First-principles data

formula; space group; case; method; remark; energy of substitution [eV]
6R-tantalum disulphide; R3m; In incorporated on the Ta sublattice (site 1 of 2), 1/8 substitution; DFT (r2SCAN); doubtful: it includes the strain energy of another functional's geometry; 2.64
zirconium bismuth antimonide (Zr4Bi2Sb); I-42d; Sn incorporated on the Sb sublattice, 1/4 substitution; DFT (r2SCAN); -; 0.48